Calculated properties

Compound, Space group, System, Method, Number of unpaired non-4f electrons (q = +1), Number of unpaired non-4f electrons (q = 0)
Al2AsP, P-4m2, Sm on Al's site, r2SCAN with HSE06 band edges, 1, 0.00